crystal, symmetry, case, functional, remark, result, experiment
K2PdS2, No. 71, -, r2SCAN+rVV10, -, density 3.50 g/cm³; energy above competing phases -83 meV/atom; cohesive energy 3.57 eV/atom, -
CaHf4N5, No. 166, -, r2SCAN, -, shear modulus 155 GPa; Young's modulus 381 GPa, -
stannite-type Cu2HgGeS4(001) surface, -, -, r2SCAN+rVV10, may be polar, surface energy 1.13 J/m2, -
HfTa2N, P4/nmm, -, LDA, -, density 15.91 g/cm³; energy above competing phases 53 meV/atom; states at Fermi level 0.57 per eV per atom, -
Ba2ZnV2O8(010) surface, No. 14, -, r2SCAN+U, -, surface energy 0.69 J/m2, -
Mn3Pd5, Cmmm, (221) surface, r2SCAN, -, adsorption energy of H by r2SCAN -0.52 eV; adsorption energy of S by r2SCAN -1.786 eV; adsorption energy of H less that of S by r2SCAN 1.27 eV, -
Sr3In2P4, No. 58, -, an optimally tuned hybrid with spin-orbit coupling, -, calculated band gap 1.43 eV, -
Ca2MnTaO6, No. 11, -, HSE06, -, calculated least direct gap 2.61 eV; density 5.82 g/cm³; energy above competing phases 17 meV/atom, "CaMn0.5Ta0.5O3 (alloy, orthorhombic perovskite, Pnma): density = 5.811 g/cm³ (X-ray density)"